Computed values

* β-aluminium titanate in Cmcm: PBEsol lowest Γ-point phonon frequency excluding acoustic modes (imaginary reported as negative) 169.3 cm-1, average κ_L at 300 K 13.28 W/(m·K), mean phonon thermal conductivity κ_ph at 300 K, excluding phonon-isotope scattering 13.32 W/(m·K) [measured: thermal conductivity 2 W/(m K) (tialite, ceramic, sintered at 1500 C, density only 2.9-3.0 g/cm3)]